{"formula": "tetragonal CsRbHfBr6", "sg": "I-4, no. 82", "xc": "PET-MAD-S 1.6 (machine-learned potential)", "bulk modulus [GPa]": 12}
{"formula": "cubic YScAuAg", "sg": "F-43m, no. 216", "xc": "DFT-PBEsol", "density of states within about 0.2 eV of the Fermi level [states/eV per atom]": 0.756, "mean Fermi velocity [10⁵ m/s]": 4.013, "shear modulus (Hill average) [GPa]": 24.67, "Young's modulus (Hill average) [GPa]": 68.06, "elastic constant C11 [GPa]": 125.1, "elastic constant C12 [GPa]": 78.20}
{"formula": "cubic NiCuIn", "sg": "F-43m, no. 216", "xc": "WC", "volume [Å³ per atom]": 16.0}
{"formula": "trigonal Ti6O", "sg": "P-31m, no. 162", "case": "+1% biaxial strain in the (11-20) plane", "xc": "GFN1-xTB (tight binding)", "remark": "without LO-TO splitting", "highest zone-center phonon frequency [cm⁻¹]": 310}
{"formula": "orthorhombic Sr2AgAuCo2Si4", "sg": "C222, no. 21", "xc": "rev-vdW-DF2", "remark": "doubtful: it includes the strain energy of another functional's geometry", "formation energy [eV per atom]": -0.35}
{"formula": "rhombohedral Sr3VAsO8", "sg": "R3m, no. 160", "xc": "r2SCAN+D3(BJ)-ATM", "formation energy [eV per atom]": -2.86}
{"formula": "tetragonal V2Pt3Zn", "sg": "P4/mmm, no. 123", "xc": "r2SCAN+rVV10", "formation energy [eV per atom]": -0.62}
{"formula": "monoclinic Sc2Nb2O7", "sg": "C2/m, no. 12", "xc": "PBEsol+DMFT", "calculated band gap [eV]": 0.00}